Computed values

When B on C's site next to Sc on Si's site in 4H-SiC (space group P63mc) (4H polytype, charge -1, spin 1/2, on the hexagonal site of C and the quasi-cubic site of Si, about Cs symmetry, nucleus: Si with 3 C at 1.88 to 1.89 Å and 1 B at 1.91 Å, 1.91 Å from the atom with the most spin) is calculated with r2SCAN on HSE06 geometries (remark: the isotropic part lacks core polarization), the isotropic hyperfine interaction with the ²⁹Si nucleus is 30.1 MHz and the A_dip(²⁹Si) (A∥ = A_iso + 2A_dip) is -2.50 MHz.